Simulation summary

According to r²SCAN+rVV10, the short-circuited Mo(110)/Pca2_1-Hf0.5Zr0.5O2(001)/Mo(110) heterostructure (8 cation planes thick, ordered alloy, bcc Mo strained to fit the film, abrupt single-domain model, polarization counted from cubic fluorite, with Sr in place of all the outermost cations and 1 O removed for each outermost cation at its top interface, polarized away from the top interface, at the interface that the polarization points away from) (remark: not checked against measurements; the film reconstructed here) has a distance between the film's outermost cation plane and the first electrode plane of 3.23 angstrom, a buckling of the first electrode layer of 0.17 angstrom and a Bader charge per unit area of the electrode half nearer the interface of 1.07 e/nm².
According to PBE0-D3(BJ)/SMD//B3LYP-D4, the rupture of the Hf–O linkage of Hf(OSiH3)2(OH)–OSiH3 (a molecular model of hafnium silicate) on reaction with HF in water (plus 3 explicit H2O, etchant conc. 1 M, route beginning with attachment of the incoming group to the metal) (remark: this method missed its lab check; the change with temperature is unreliable; the metal has fewer neighbors than in many solids, so may react far more easily than its film; the metal may hold too few waters; ωB97M-V's barriers on metals are below measured ones; forms with a further bridge, which can be much lower, were left out) has a lg(k/s⁻¹) per bond from Eyring theory at 80 °C and c(etchant) = 1 mol/L of 3.1.
According to HSE06 on r²SCAN geometries, a Zn atom (bonded to 4 O; 2.15 Å from the defect) at an O vacancy holding two H (charge +2; as one H on metal and a hydroxyl; the missing O was bonded to 1 Ga and 3 Zn; nearest metals Ga at 1.7 Å, Zn at 2.1 Å, Zn at 2.1 Å, Zn at 2.3 Å and Zn at 3.4 Å) in a-Ga-Zn-O (cation ratio Ga:Zn = 1:5) (remark: such values missed their lab check; a learned potential made the glass) has a ⁶⁷Zn quadrupole coupling C_Q (eQV_zz/h) of -27.8 MHz.
According to optB86b-vdW on r²SCAN geometries, vacancy-mediated molybdenum diffusion in NiSi2 [No. 225] (on the Ni sublattice, in a pair with one Ni vacancy) (remark: the same calculation in r2SCAN missed its lab check; an upper bound) has a Q at fixed vacancy concentration of 2.59 eV.
At the RPBE ΔSCF on r²SCAN+rVV10 geometries level, a C atom (bonded to H and 2 O, and to Ta of the surface) of intact adsorbed HCOOH on Ta(110) (clean surface) (θ = 0.81 nm⁻²) (remark: not checked against measurements) shows an E_B(C 1s) + φ(adsorbate-free surface) − E_B(C 1s of gaseous HCOOH, site bonded to H and 2 O) of -3.84 eV.
At the LAK on r²SCAN geometries level, an O atom (bonded to 2 Ga and 2 Zn; 3.22 Å from the defect) at an O vacancy (charge +2; the missing O was bonded to 3 Ga; nearest metals Ga at 1.6 Å, Ga at 2.2 Å, Ga at 2.6 Å, Ga at 3.3 Å and Ga at 3.4 Å) in a-Ga-Zn-O (cation ratio Ga:Zn = 5:1) (remark: such values missed their lab check; a learned potential made the glass; includes a lasting rearrangement of the glass) shows a ¹⁷O NMR quadrupolar coupling parameter C_Q of 2.42 MHz.
According to r²SCAN + T-matrix and Boltzmann transport, carbon replacing oxygen in monoclinic Ga2O3 (O site of threefold coordination with two tetrahedrally coordinated Ga neighbors, -1 charge state, 1 unpaired e⁻, without free-carrier scattering, defect density 1×10^20 cm^-3) (remark: this method missed its lab check on dopants that give free carriers; the defect's scattering is probably a little low; leaves out scattering by the defect's spin or reorientation; the longest shear waves are probably too slow) has a mean phonon-defect scattering rate at 1 THz (force-constant perturbation only) of 0.074 ns⁻¹.
According to rev-vdW-DF2//r²SCAN+rVV10, the reaction Sn* + 4 F* + CH3CN(g) → Sn vacancy + SnF4(CH3CN)(g) at a top Sn atom (originally bonded to 5 O and 1 F) on rutile-structured SnO2(110) after surface fluorination to 9.3 F/nm² (1.29 nm² supercell) (remark: not checked against measurements; sensitive to the slab's thickness) has an overall reaction energy per removed atom of 3.97 eV.
According to r²SCAN+rVV10//rev-vdW-DF2, the reaction Zr(cyclo[C(CH2)CHCHCHCH])(MeCp)* → Zr(MeCp)* + cyclo[C(CH2)CHCHCHCH]* on Al-terminated D023-ZrAl3(110) (remark: the same calculation in rev-vdW-DF2 missed its lab check; only an estimate, as no saddle converged) has a forward barrier E_a,fwd, referenced to the adsorbed reactant of 0.94 eV.
At the PBEsol level, O-deficient, Er-doped monoclinic HfO2 (P21/c), 6.25% of cation sites holding Er and 1.56% of O sites empty for charge neutrality (Hf30Er2O63 SQS supercell, one configuration, matched to the polar phase's (001) plane at 0% biaxial strain, own lowest-energy orientation) (remark: not checked against measurements; 4f levels left out) shows a calculated bandgap energy (counting any defect levels) of 3.79 eV.
According to HSE06, In_i point defect near the interface of a-Al2O3 on a-InGa3Zn2O8 (host a-Al2O3, depth from interface 2: 4.9 Å, bonded neighbors: 5 O at q = +3, 2 O at q = +1) (remark: one site in one model; the defect moves or rebonds away from this site) has a total spin magnetisation in charge state +1 of 0.00 Bohr magnetons, a closest-neighbor bond length of the In atom, to O, charge state +1 of 2.203 angstrom and a partial charge of the indium atom from intrinsic atomic orbitals, charge state +1 of 0.66 e.
At the ωB97M-V/SMD//B3LYP-D4 level, the sixth transition state in the aqueous cleavage of the Si-N bond of SiF3-NHSi(OH)3 (a cluster model of silicon nitride) by water (helped by H3PO4) (3 further explicit waters, etchant at 1 mol/L, associative path; at this point: Si-O breaks) shows a Wiberg bond order between the central Si and the leaving N of 0.45, an IAO partial charge of the central Si of 2.00 e and an intrinsic atomic orbital (IAO) charge of the departing nitrogen of -0.97 e.
At the HSE06 level, technetium replacing titanium in rutile TiO2 [No. 136] (spin magnetic moments of 2 and 3 μB in charge states +1 and 0, respectively) (remark: depends on the cell's size; such values missed their lab check) shows a PL FWHM (0 K, electron capture, initial charge +1) of 0.49 eV.
At the PBEsol ΔSCF on r²SCAN+rVV10 geometries level, a Pt atom (bonded to 8 C) of intact adsorbed Pt(MeCp)Me3 on OH-terminated m-ZrO2(-111) (4.5 bridging OH nm⁻²) (θ = 0.75 nm⁻²) (remark: its lab check passed, but had no case like this; its calibration, in a metal, may not carry over; less sure for a transition metal in a compound) shows a binding energy E_b of the platinum 4f7/2 level with respect to the vacuum level of the surface without adsorbates (calibrated to one measured line) of 78.03 eV.
At the RPBE ΔSCF on r²SCAN+rVV10 geometries level, a Si atom (in I3Si; bonded to 3 I, and to Ti of the surface) of reacted SiI4 (split into I3Si (on Ti) and I (on Ti)) on bare, unpassivated (100) TiN (θ = 0.86 nm⁻²) (remark: its lab check passed, but had no case like this; other products may be lower) shows an E_B(Si 2p3/2) (E_F = 0, calibrated to one experimental line) of 100.96 eV.
According to r²SCAN+rVV10, antipolar orthorhombic (Pbca) HfO2 with Pr on 12.5% of the cation sites and compensating vacancies on 3.12% of the O sites (stress-free, one quasi-random Hf28Pr4O62 cell) has a mean q_B(Pr) of 2.22 e, a mean q_B(Hf) of 2.72 e and a mean q_B(O) of -1.37 e.
At the rev-vdW-DF2 level, the reaction Ni(dmap)2* → Ni(dmap)* + dmap* on Al/Ni-terminated NiAl(110) precovered with 4.9 C2H5 per nm² (1.64 nm² cell, dmap: 1-dimethylamino-2-propoxide) (remark: this method missed its lab check on clean surfaces' barriers; the layer rearranges into a higher form than its reference, and a lower one may exist; the clean surface was searched harder than the layer; the saddle is mainly another motion than the bond's breaking; it binds differently on the clean surface; DFT didn't follow the whole path; the clean surface's value is doubtful) shows a ΔE_TS relative to the clean surface (gas-phase reference for both) of 1.58 eV.
At the r²SCAN level, B on Mg's site next to Li on Mg's site in MgO [Fm-3m] (charge 0, Cs symmetry, local vibrational mode: the highest of 4) (remark: its lab check passed, but had no case like this) shows a change in harmonic wavenumber when the defect's boron-11 atom is replaced by boron-10 of 44.2 1/cm.
At the r²SCAN+rVV10 on rescaled PBEsol geometries level, the A step (close-packed, with a square microfacet) on the (111) surface of Ni [Fm-3m] (unreconstructed, one layer high, from the vicinal (557) surface with terraces 12.0 Å wide) (remark: such dipoles came out smaller than the few measured ones) shows a step dipole moment per repeat unit (positive when it reduces the work function) of 0.135 D.
According to HSE06 on r²SCAN+rVV10 geometries, t-Hf0.5Zr0.5O2:Ga (P42/nmc) with 12.5% Ga on the cation sublattice and 3.12% charge-compensating V_O on the O sublattice (Hf14Zr14Ga4O62 SQS supercell, one configuration, matched to the polar phase's (111) plane at -2% biaxial strain, own lowest-energy orientation) (remark: the same calculation in r2SCAN+rVV10 missed its lab check; the monoclinic phase is strongly distorted; the tetragonal cell is distorted, and is tetragonal only on average) has a total energy minus that of the monoclinic film of -9.6 meV per formula unit.
According to r²SCAN+rVV10, an antiparallel heterostructure with CdI2-type ZnBr2 as the upper layer and ZrSe2 as the lower layer, AbC AcB stacked (stacking listed bottom to top, anions in uppercase, layers strained to a common in-plane lattice constant) (remark: not checked against measurements) has a spacing of the atomic planes bounding the van der Waals gap of 3.197 angstrom, an electrostatic potential offset between vacuum plateaus (top minus bottom) of 117.8 mV, an ω_LBM (rigid layers) of 29.9 1/cm and a net number of electrons transferred per unit area from the lower layer to the upper layer of -2.82 ×10¹² cm⁻².
According to LAK on r²SCAN geometries, GaSb (F-43m) with C on 3.12% of the Ga sites (5.5×10²⁰ cm⁻³) (periodic array of neutral dopants, at the undoped r2SCAN+rVV10 lattice, no spin-orbit coupling) (remark: not checked against measurements; one dopant per cell can't show mixed charge states) has a host-band free-carrier density normalised to the dopant density of 0.00.
According to r²SCAN, β-Ga2O3 (C2/m) with Re on 8.33% of the Ga sites (3.2×10²¹ cm⁻³) (periodic array of neutral dopants, site beside 6 O, at the undoped r2SCAN lattice, no spin-orbit coupling) (remark: not checked against measurements; dopant states pin the Fermi level, so the carrier count is an estimate) has a calculated average energy of the spin-majority Re d gap state, referenced to the valence-band maximum of 2.68 eV, a calculated bottom of the majority-spin rhenium d band inside the band gap above the valence-band edge of 2.41 eV, a calculated maximum energy of the majority-spin Re d-derived gap states above the VBM of 3.00 eV, an occupancy of the majority-spin in-gap Re d level of 100 % and a Re contribution to the Re d level within the band gap, majority-spin channel of 78 %.
At the r²SCAN+rVV10 level, the etch step *LaBr2 + HBr(g) → *LaBr2-Br + H (on 1 O), where Br is shared with La (HBr splitting its H-Br bond; once the site has reacted with 2 HBr) on clean hexagonal La2O3(0001) (cell area 1.20 nm²) (remark: not checked against measurements) shows an adsorption energy E_ads before reaction (negative = exothermic) of -0.36 eV and a reaction energy ΔE_r (product relative to isolated reactants) of -2.27 eV.